Formula	Symmetry	Functional	Result
BaEr2ZnO5	Pnma	r2SCAN meta-GGA	11 component of the elastic stiffness tensor in Voigt notation 260 GPa; 12 component of the elastic stiffness tensor in Voigt notation 75.4 GPa; 13 component of the elastic stiffness tensor in Voigt notation 106 GPa; 22 component of the elastic stiffness tensor in Voigt notation 320 GPa; 23 component of the elastic stiffness tensor in Voigt notation 73.1 GPa; 33 component of the elastic stiffness tensor in Voigt notation 228 GPa
rhodium(III) oxide(III)	-	r2SCAN meta-GGA	44 component of the elastic stiffness tensor in Voigt notation 98.0 GPa; 55 component of the elastic stiffness tensor in Voigt notation 105 GPa; 66 component of the elastic stiffness tensor in Voigt notation 158 GPa
SrMgAgZn2	Imm2	r2SCAN meta-GGA	44 component of the elastic stiffness tensor in Voigt notation 25.0 GPa; 55 component of the elastic stiffness tensor in Voigt notation 25.4 GPa; 66 component of the elastic stiffness tensor in Voigt notation 21.5 GPa
La3Zn2Al9	Immm	r2SCAN meta-GGA	44 component of the elastic stiffness tensor in Voigt notation 61.2 GPa; 55 component of the elastic stiffness tensor in Voigt notation 60.3 GPa; 66 component of the elastic stiffness tensor in Voigt notation 67.9 GPa
LaAg9Zn3	C2/m	r2SCAN meta-GGA	11 component of the elastic stiffness tensor in Voigt notation 147 GPa; 12 component of the elastic stiffness tensor in Voigt notation 64.3 GPa; 13 component of the elastic stiffness tensor in Voigt notation 68.5 GPa; 22 component of the elastic stiffness tensor in Voigt notation 132 GPa; 23 component of the elastic stiffness tensor in Voigt notation 85.3 GPa; 33 component of the elastic stiffness tensor in Voigt notation 126 GPa
ZrAgZn11	C2/m	r2SCAN meta-GGA	46 component of the elastic stiffness tensor in Voigt notation 1.0 GPa
LaYIn3	Cmcm	r2SCAN meta-GGA	11 component of the elastic stiffness tensor in Voigt notation 53.5 GPa; 12 component of the elastic stiffness tensor in Voigt notation 43.3 GPa; 13 component of the elastic stiffness tensor in Voigt notation 51.3 GPa; 22 component of the elastic stiffness tensor in Voigt notation 123 GPa; 23 component of the elastic stiffness tensor in Voigt notation 31.8 GPa; 33 component of the elastic stiffness tensor in Voigt notation 114 GPa
HfRhPdAu	Pmmm	r2SCAN meta-GGA	11 component of the elastic stiffness tensor in Voigt notation 299 GPa; 12 component of the elastic stiffness tensor in Voigt notation 167 GPa; 13 component of the elastic stiffness tensor in Voigt notation 159 GPa; 22 component of the elastic stiffness tensor in Voigt notation 301 GPa; 23 component of the elastic stiffness tensor in Voigt notation 153 GPa; 33 component of the elastic stiffness tensor in Voigt notation 293 GPa